We ran DFT-HSE06 on In₃BN₂P₂ in P4̄m2 (-1.5% biaxial strain in the (001) plane) and found that its calculated band gap is 0.00 eV.
When PbSbO₂I in P2₁/m is calculated with mBEEF, the formation energy from the elements is -1.24 eV per atom.
We ran DFT-PBEsol on Pd₂MoTa in Cmmm and found that its DOS near EF (about ±0.2 eV) is 0.704 states/eV per atom, its average Fermi velocity is 4.152 10⁵ m/s, its Hill-averaged shear modulus GH is 108.7 GPa, its VRH-averaged elastic modulus E is 283.8 GPa, its Drude plasma energy ħω_p averaged over directions is 5.533 eV and its ⟨ρλ⟩ (orientational average) is 9.083 10⁻¹⁶ Ω m².
We ran DFT-r2SCAN on GaNi₂La in P6₃/mmc and found that its calculated band gap is 0.00 eV.